| compound | case | theory | remark | result |
|---|---|---|---|---|
| bare Rh(111) | C atom (bonded to 3 H and Si; one of 2 alike) of intact adsorbed SiMe2Cl2, coverage 1.01 per nm² | r2SCAN ΔSCF on r2SCAN+rVV10 geometries | not checked against measurements; at best metastable, as a reacted form is lower | initial-state part of the C 1s shift (relative to C bonded to 3 H and Si in gaseous SiMe2Cl2, after adding the adsorbate-free surface's work function) 1.26 eV |
| bare TiN(100) surface | C atom (in C9H21O3Ti; bonded to 3 H and C; one of 6 alike) of the adsorbed product of the step Ti(OiPr)4 → Ti(OiPr)3* + OiPr*, coverage 0.86 per nm² | r2SCAN ΔSCF on r2SCAN+rVV10 geometries | not checked against measurements; not fully relaxed in its magnetic state; the product may have lower forms | initial-state part of the C 1s shift (relative to C bonded to 3 H and C in gaseous Ti(OiPr)4, after adding the adsorbate-free surface's work function) 0.55 eV |
| Ir(111) with one fcc-bound O atom per four top-layer Ir atoms (2×2 periodicity) | C atom (bonded to 3 H and C; one of 2 alike) of intact adsorbed iPrOH, coverage 0.98 per nm² | r2SCAN ΔSCF on r2SCAN+rVV10 geometries | not checked against measurements | initial-state part of the C 1s shift (relative to C bonded to 3 H and C in gaseous iPrOH, a mean over 2 such atoms, after adding the adsorbate-free surface's work function) 1.28 eV |
| pristine molybdenum (110) substrate | C atom (bonded to H and 2 C, and to 3 Mo of the surface) of intact adsorbed Pt(MeCp)Me3, coverage 0.89 per nm² | r2SCAN ΔSCF on r2SCAN+rVV10 geometries | not checked against measurements; partly dissociated, with a bond stretched by over 18% | initial-state part of the C 1s shift (relative to C bonded to H, 2 C and Pt in gaseous Pt(MeCp)Me3, 1.41, 1.43 and 2.33 Å from its heavy neighbours, after adding the adsorbate-free surface's work function) 1.36 eV |